## (011̄)-oriented Cr₂CuO₆ surface (P1̄), terminated by O over Cr, from the bulk band edges
r²SCAN results
electron affinity (EA): 6.43 eV

## BaMg₂P₂ (P3̄m1), hydrogen interstitial
DD-RSH-CAM results
(+/-) CTL above the VBM: 1.24 eV
(+/-) CTL below the CBM: 0.75 eV